r2SCAN meta-GGA predicts that Cs2Mg2KTlTe4 (space group Cm) has an avg. distance from Tl to its 3 NNs of 3.200 angstrom and an avg. distance from K to its 3 NNs of 3.381 angstrom.